Calculated properties

compound, symmetry, method, perceptual lightness L*, a*, CIELAB b*, C*
Ga1 Ru3 Sc4, No. 166, DFT-r2SCAN, 72, 3, 3, 4
Au4 Ti3 Zr1, No. 99, DFT-r2SCAN, 80, -1, 6, 6
Hf3 Sb3 Ti2, No. 193, DFT-r2SCAN, 76, -1, 3, 4
Cu1 Hf1 Pt1 Zr1, No. 38, DFT-r2SCAN, 78, 0.00, 10, 10
ZrFeRh4Zn2, P4/mmm, DFT-r2SCAN, 78, 1, -3, 3
Ag1 Au5 Bi1, No. 123, DFT-r2SCAN, 88, -1, 8, 8
CaY5S6, C2/m, DFT-r2SCAN, 88, -7, 53, 53
Ge2 Pd1 Si1 Sr1, No. 107, DFT-r2SCAN, 74, 5, 0.00, 5
Ag6 Al3 La2, No. 189, DFT-r2SCAN, 82, 5, 5, 7
Ag2 Cu3 Pd6, No. 166, DFT-r2SCAN, 83, 1, 4, 4
Cu1 Pt1 Sc1, No. 63, DFT-r2SCAN, 76, 1, 1, 1
Pd2PtBi4, R-3m, DFT-r2SCAN, 84, 3, 4, 5
ScZr2Zn, Immm, DFT-r2SCAN, 80, 0.00, -1, 1
TiNbSnN, P-6m2, DFT-r2SCAN, 75, 6, -2, 6
TiIr6Ga5, Immm, DFT-r2SCAN, 77, -2, 1, 2
Ge1 Rh2 Sr1, No. 63, DFT-r2SCAN, 74, 2, 3, 3
CuSi3P4, Fmm2, DFT-r2SCAN, 64, -2, -6, 7
Co1 Ge1 Ru1 Sc1, No. 216, DFT-r2SCAN, 74, 5, -4, 7
MgHf2C, R-3m, DFT-r2SCAN, 78, 0.00, 1, 1
Ge1 Ir2 Mg4 Sn1, No. 187, DFT-r2SCAN, 75, 1, 5, 6
Cu2 La3 Zn9, No. 71, DFT-r2SCAN, 83, 1, 0.00, 1
Au1 Pd6 Sb1, No. 187, DFT-r2SCAN, 81, 1, 4, 4
In3 La2 Ni2, No. 12, DFT-r2SCAN, 79, 1, 4, 4
Ni1 Se6 Zr2, No. 12, r2SCAN+rVV10, 63, -1, 1, 1
Ba2MgGa3Ge4, P-4m2, DFT-r2SCAN, 77, -1, -3, 3
Rh2ZnSi, Fm-3m, DFT-r2SCAN, 72, 2, -5, 5
ScZrRhZn, F-43m, DFT-r2SCAN, 67, 3, -2, 3
Cu1 Ni2 Ti1, No. 139, DFT-r2SCAN, 80, 0.00, 0.00, 1
TaAu3, P4/mmm, DFT-r2SCAN, 80, 0.00, 14, 14
P2 Zr1, No. 140, DFT-r2SCAN, 72, -1, -3, 4
Fe1 Zn4 Zr1, No. 216, DFT-r2SCAN, 79, 0.00, 2, 2
AgPdSe2, R-3m, DFT-r2SCAN, 89, -3, 8, 8